With PBE0, we obtain for Li2BrCl (space group P4/mmm, tetragonal) a calculated VBM–CBM gap of 7.72 eV. Calculations on a tellurium-for-chlorine substitution (Te_Cl) in BaK3Se2Cl (space group P4/mmm, tetragonal) (on 1 of 4 sublattice sites) with DFT (PBEsol) yield a ΔE_sub of 2.96 eV.